First-principles data

CrFe<sub>3</sub>O<sub>6</sub> (R3)
functional: rigid-ion Morse (force field)
lowest optical phonon at the zone centre (negative if imaginary): 218.0 cm⁻¹

PbSnSTe (R3m), biaxially strained by -1.5% in the (0001) plane
functional: MACE-MPA-0 (machine-learned potential)
energy relative to the unstrained cell: 2.154 meV/atom
mean in-plane stress, positive in tension: -0.742 GPa

Hf<sub>4</sub>CrCN<sub>4</sub> (R3m)
functional: SevenNet-l3i5 (machine-learned potential)
lowest optical phonon at the zone centre (negative if imaginary): 54.18 cm⁻¹

HgAg<sub>3</sub> (Pm-3m), at the lattice parameters of HgTi<sub>3</sub>
functional: r²SCAN
density of states within about 0.2 eV of the Fermi level: 0.233 states/eV per atom
mean Fermi velocity: 14.23 10⁵ m/s

PtNiAl<sub>2</sub> (P4/mmm), shear strain of +1.12% between the [010] and [001] directions
functional: GGA-PBEsol
remark: without LO-TO splitting
highest zone-center phonon: 385 cm⁻¹

Ga<sub>3</sub>PAs<sub>2</sub> (P3m1)
functional: r²SCAN
elastic Debye temperature: 375.9 K

BaS2 (Cmmm)
functional: r²SCAN
remark: doubtful: it includes the strain energy of another functional's geometry
energy relative to the I4/mmm structure: 8.76 meV/atom

ScGa<sub>2</sub>AlO<sub>6</sub> (R3), -1% axial strain in the [11-20] direction
functional: MACE-MPA-0 (machine-learned potential)
energy relative to the unstrained cell: 0.783 meV/atom
uniaxial stress, positive in tension: -2.470 GPa

ScGaO<sub>3</sub> (C2/m), biaxially strained by +1.2% in the (010) plane
functional: GGA-PBE
lattice constant a: 13.13 Å
lattice constant b: 3.177 Å
lattice constant c: 6.085 Å
density: 4.358 g/cm³
mean distance to the nearest neighbour: 1.918 Å
shortest distance from Ga to its first shell of neighbours: 1.870 Å

InAl7N8 (P4/mmm), +2% biaxial strain in the (001) plane
functional: GGA-PBEsol
strain normal to the (001) plane: -1.493 %

Ba2ScNbO6 (P4/mmm)
functional: r²SCAN
formation energy: -3.41 eV per atom

NbO2 (I41/a), -1.5% biaxial strain in the (001) plane
functional: GGA-PBEsol
remark: doubtful: the gap is so narrow that the bands may be inverted
hole mass (harmonic mean over directions): 1.165 m_e

Li4TiO4 (Cmcm), +0.5% uniaxial strain along [001]
functional: rigid-ion Morse (force field)
energy relative to the unstrained cell: 0.095 meV/atom
uniaxial stress, positive in tension: 0.617 GPa

La<sub>2</sub>PdCuSb<sub>4</sub> (P-4m2), biaxially strained by +1.5% in the (001) plane
functional: GGA-PBEsol
density of states within about 0.2 eV of the Fermi level: 0.410 states/eV per atom
energy relative to the unstrained cell: 3.398 meV/atom
mean in-plane stress, positive in tension: 1.522 GPa

MoSTe (R3m), biaxially strained by -3% in the (0001) plane
functional: LDA
lowest optical phonon at the zone centre (negative if imaginary): 163.8 cm⁻¹

Ge4SSe7 (C2)
functional: LDA
hole mass (harmonic mean over directions): 0.361 m_e

Hf2CSi (Pmmn), at 3 GPa
functional: GGA-PBE
volume: 15.5 Å³ per atom

TiSn2S6, sheet, +0.75% biaxial strain in its plane
functional: LDA
electron affinity: 6.06 eV

TiTa<sub>8</sub>AlC<sub>6</sub> (P-6m2), under uniaxial strain of -3% in the [11-20] direction, other dimensions fixed
functional: GGA-PBE
uniaxial stress, positive in tension: -14.02 GPa

SnMoSe4 (P2/m)
functional: LDA
remark: without LO-TO splitting
highest zone-center phonon: 253 cm⁻¹

BiAlO<sub>3</sub> (R3m)
functional: PW91
calculated band gap: 2.54 eV

SnGeSSe (P21/m), -1% biaxial strain in the (001) plane
functional: LDA
calculated smallest direct gap: 0.813 eV

Hf<sub>2</sub>ZrTiN<sub>4</sub> (P2/m)
functional: GGA-PBEsol
shortest distance from Zr to its first shell of neighbours: 2.249 Å
longest distance from Zr to its first shell of neighbours: 2.250 Å

SbPbS<sub>2</sub> (P6<sub>3</sub>/mmc)
functional: AM05
formation energy: -0.06 eV per atom